* hexagonal Al6Cu3Sr2 (space group No. 189): r2SCAN meta-GGA (remark: doubtful) density of states within about 0.4 eV of the Fermi energy 0.384 states/eV per atom
* Pd2Au6Al (space group C2/m), (110) surface, 8.7 Å film: DFT (PBEsol) E_surf 1.41 J m-2
* ThNF (space group R-3m), Ta substituting for Th, 1 in 8: MGGAC total spin magnetic moment of the cell 0.998 μ_B, maximum atom-resolved spin moment 0.087 μ_B
* triclinic Ag3CsF6 (space group No. 1), Cd-for-Ag substitution (CdAg) (site 1 of 3), substitution level 1/9: r2SCAN meta-GGA (remark: doubtful: the cells may be in different spin or electronic states, so their differences needn't come from the stated change) energy of substitution -3.21 eV